Computed values

Task: estimate the r2SCAN+U result for Na4Co7(PO4)6 (Cm).
Answer: average Bader volume of Na 9.3 Å³, average Bader volume of Co 9.5 Å³, average Bader volume of P 2.8 Å³ and average Bader volume of O 14.5 Å³